At the DFT (PBEsol) level, PtCuAl3(11-20) in P3m1 (8.4 Å thick) shows an average DOS within approximately ±0.2 eV of the Fermi level of 0.288 states/eV per atom. According to DFT (r2SCAN), the (100) surface of TaRh2 in Cmmm (5.8 Å film) has an average DOS within approximately ±0.2 eV of the Fermi level of 0.593 states/eV per atom. According to TASK, MgLa3Y2(101) in P4/mmm (10.6 Å thick) has an average DOS within approximately ±0.2 eV of the Fermi level of 1.126 states/eV per atom. According to DFT (r2SCAN), FePt4Zn(101) in P4/mmm (10.6 Å thick) has an average DOS within approximately ±0.2 eV of the Fermi level of 0.576 states/eV per atom, a DOS spin polarization near E_F of -22.23 % and a largest single-site spin moment (m_max) of 3.380 μB.